At the SevenNet-0 (machine-learned potential) level, VWO5 in I4mm shows an average volume per atom of 17.6 A^3/atom.
At the PBE level, Fe2NiNO in I4mm, #107 shows an average volume per atom of 10.2 A^3/atom.
According to PBEsol, ordered CdTe0.5S0.5 in P-4m2, #115 (remark: without LO-TO splitting) has a highest-frequency Γ mode without LO–TO splitting of 237 cm⁻¹.
According to PBEsol, MgH2TeO5 in C2/c, #15 has an average volume per atom of 11.8 A^3/atom.
According to PBEsol, PbSi5C5Sn in Cm, #8 (lattice fixed to that of GeSi5C5Sn) has a ⟨d_NN⟩ of 1.959 Å and an average of the 4 shortest interatomic distances from the Pb site of 2.453 Å.
According to PBEsol, GdCr2Ge2 in I4/mmm, #139 has an average volume per atom of 16.4 A^3/atom.
At the rSCAN level, LaTaO4 in P-4m2, #115 shows an E_f of -3.16 eV per atom.
According to PET-OMAD-S (machine-learned potential), ordered In0.8Ga0.2P in I-4m2, #119 has a bulk modulus B_0 of 68 GPa.